Computed values

HSE06 predicts that Si on Hf's site next to a vacancy of O in HfO2 in Pca21 (in its lowest form at each charge) (remark: not checked against measurements) has a ΔE_f (q = +2, E_F = E_VBM) at a hydrostatic volume change ΔV/V_0 = -1.5% of -59 meV, a ΔE_f (q = +2, E_F = E_VBM) at a hydrostatic volume change ΔV/V_0 = +1.5% of 18 meV, a formation enthalpy change of the defect in charge state +2 with -2% equibiaxial strain in the (001) plane, Fermi energy at the valence-band edge of -180 meV, a formation enthalpy change of the defect in charge state +2 with +2% equibiaxial strain in the (001) plane, Fermi energy at the valence-band edge of -105 meV, a ΔE_f (q = +2, E_F = E_VBM) at -1% strain under uniaxial stress along [100] of 25 meV and a ΔE_f (q = +2, E_F = E_VBM) at +1% strain under uniaxial stress along [100] of -54 meV.
HSE06 gives Mg on the Si site in 4H-carborundum (in its lowest form at each charge) (remark: not checked against measurements) a ΔE_f (q = -1, E_F = E_VBM) at a hydrostatic volume change ΔV/V_0 = -1.5% of 170 meV, a ΔE_f (q = -1, E_F = E_VBM) at a hydrostatic volume change ΔV/V_0 = +1.5% of -169 meV, a formation enthalpy change of the defect in charge state -1 with -2% equibiaxial strain in the (001) plane, Fermi energy at the valence-band edge of 279 meV, a formation enthalpy change of the defect in charge state -1 with +2% equibiaxial strain in the (001) plane, Fermi energy at the valence-band edge of -503 meV, a formation enthalpy change of the defect in charge state -1 with uniaxial loading along [100] to -1% strain, preferred orientation, Fermi energy at the valence-band edge of -18 meV and a formation enthalpy change of the defect in charge state -1 with uniaxial loading along [100] to +1% strain, preferred orientation, Fermi energy at the valence-band edge of -149 meV.
HSE06 predicts that an interstitial Y atom in c-elemental silicon (in its lowest form at each charge) has a ΔE_f (q = +3, E_F = E_VBM) at a hydrostatic volume change ΔV/V_0 = -1.5% of 259 meV, a ΔE_f (q = +3, E_F = E_VBM) at a hydrostatic volume change ΔV/V_0 = +1.5% of -249 meV, a ΔE_f at -2% biaxial strain in the (001) plane, lowest-energy defect orientation, q = +3, E_F = E_VBM of 720 meV, a ΔE_f at +2% biaxial strain in the (001) plane, lowest-energy defect orientation, q = +3, E_F = E_VBM of 88 meV, a formation enthalpy change of the defect in charge state +3 with uniaxial loading along [110] to -1% strain, preferred orientation, Fermi energy at the valence-band edge of 320 meV and a formation enthalpy change of the defect in charge state +3 with uniaxial loading along [110] to +1% strain, preferred orientation, Fermi energy at the valence-band edge of 18 meV.